Simulation summary

| Crystal | Symmetry | Functional | Energy above hull [meV/atom] | Cohesive energy [eV/atom] | Density [g/cm³] | Formation energy with spin-orbit coupling [eV/atom] |
|---|---|---|---|---|---|---|
| K2PdPtO4 | Amm2, no. 38 | r2SCAN | 54 | 3.88 | 4.86 | -1.040 |